DFT results

Calculations on Li2KCsCl4 [Cmmm] with GGA-PBEsol (remark: doubtful: the cell and its end members may not have kept one structure) yield an energy of mixing ΔE_mix (reference states: CsK3Cl4 and CsLi3Cl4, both in space group Cmmm) of 114.6 meV per atom.